At the DD-r2SCANH level, CCl3F3Ge (C2/m) shows a calculated bandgap energy of 9.27 eV. At the r2SCAN meta-GGA level, BiLa2Te (Pmmn) shows a mean atomic volume of 35.6 Å3/atom. According to r2SCAN meta-GGA, MgWSe4 (P2/c) has a mean atomic volume of 23.7 Å3/atom. At the DFT (PBEsol) level, CdAs2 (Pna21) shows an electron band mass of 0.16 m_e. When CdAs2 (I4122) is measured, the electron mass is 0.2 m_e. At the HSE06 hybrid DFT level, CdPdLa2Sb2O2 (P-4m2) (on the lattice of La2PdZnSb2O2) shows an electronic DOS in a window of about ±0.2 eV centered on the Fermi energy of 0.191 states/eV per atom. At the HSE06 hybrid DFT level, Rh2UGe2 (I4/mmm) shows an electronic DOS in a window of about ±0.4 eV centered on the Fermi energy of 0.309 states/eV per atom and a largest atomic spin magnetic moment of 2.351 μB. According to B3PW91, C2H8CoN2O4Te2 (P2_1/c) (at 8 GPa) has a net magnetization of 0.16 Bohr magnetons per atom. At the DFT (PBEsol) level, Ca2CoTeO6 (P21/c) (spins ferromagnetic) shows a net magnetization of 0.30 Bohr magnetons per atom. At the DFT (PBEsol) level, Cu7Pt2 (Immm) shows a compression modulus of 190 GPa. At the r2SCAN+rVV10 level, Ge2PtSe2Te2 (C2/m) shows a formation energy per atom of -0.29 eV per atom. At the DFT (PBEsol) level, CdAg3KC6N6 (P312) (+1.5% biaxial strain in the (0001) plane) shows a mean atomic volume of 19.9 Å3/atom. At the r2SCAN meta-GGA level, Ca5BaO6 (C2/m) (+1.5% biaxial strain in the (001) plane) (remark: doubtful) shows a directionally averaged hole effective mass (harmonic mean) of 1.325 m_e. According to HSE06 hybrid DFT, VCsCl6 (C2/m) has a calculated lowest direct band-gap energy E_dir of 2.072 eV and a ΔE relative to R-3m of 1.01 meV per atom. At the DFT (PBEsol) level, AlGaSbAs (Pmm2) shows a mean atomic volume of 25.8 Å3/atom. At the MACE-MPA-0 (machine-learned potential) level, Zn2Cd5Se3Te4 (R3m) shows a compression modulus of 39 GPa. According to r2SCAN+D3(BJ), BiTe2I4 (P-1) (remark: doubtful) has a directionally averaged hole effective mass (harmonic mean) of 0.857 m_e. At the SCAN+rVV10 level, PdPt2Ni2Ru (P4/mmm) (-1% biaxial strain in the (001) plane) shows a net magnetization of 0.35 Bohr magnetons per atom. According to r2SCAN meta-GGA, In4AgNi7 (Imm2) (at 7.5 GPa) has a mean atomic volume of 13.7 Å3/atom. At the MS-PBEl level, Al5CuAgRh (P3m1) shows a formation energy per atom of -0.36 eV per atom. According to PET-OMat-S (machine-learned potential), L12 PtNi3 (Pm-3m) has a mean atomic volume of 12.1 Å3/atom. At the SCAN level, Cd2Cu4MnMg (P4/mmm) shows an electronic DOS in a window of about ±0.4 eV centered on the Fermi energy of 0.312 states/eV per atom and a largest atomic spin magnetic moment of 4.086 μB. According to PBEsol+SOC, FeCo9Pt2 (P3m1) has a net magnetization of 1.48 Bohr magnetons per atom. According to r2SCAN meta-GGA, AuAg2K3As2 (P2_1/m) has a mean atomic volume of 27.6 Å3/atom. According to rev-vdW-DF2, Sb3AsP12 (R3m) has a mean atomic volume of 21.6 Å3/atom. At the HSE06 hybrid DFT level, AgLiB2S4 (I-4) (+3.38% shear strain between [110] and [001]) (remark: doubtful) shows a directionally averaged hole effective mass (harmonic mean) of 1.024 m_e. According to PET-OMat-S (machine-learned potential), TiMo5Nb6 (Immm) has a formation energy per atom of -0.08 eV per atom. According to DFT (PBEsol), CeSF (P63/mmc) has a spin polarisation near the Fermi level of 96.81 % and a largest atomic spin magnetic moment of 0.922 μB. At the r2SCAN meta-GGA level, Cu3SrBa2As3 (R32) (+0.5% uniaxial strain along [11-20]) shows a mean atomic volume of 24.2 Å3/atom. At the EV93 level, Al2Ga3InAs2Sb4 (P1) shows a calculated lowest direct band-gap energy E_dir of 0.673 eV. At the r2SCAN meta-GGA level, Pd3Pt3Fe (Cm) (on the lattice of FeCo3Pd3) shows a net magnetization of 0.67 Bohr magnetons per atom. At the r2SCAN meta-GGA level, GaAgSe2 (P4_2/m) shows a calculated lowest direct band-gap energy E_dir of 2.763 eV. Measurements on GaAgSe2 (chalcopyrite, I-42d) find a band gap of 1.8 eV (298 K). According to CHGNet 0.3.0 (machine-learned potential), layered perovskite MoSr2O4 (+2% uniaxial strain along [001]) has a strain-induced change in total energy of 2.218 meV per atom and an axial stress under uniaxial loading (tensile positive) of 2.474 GPa.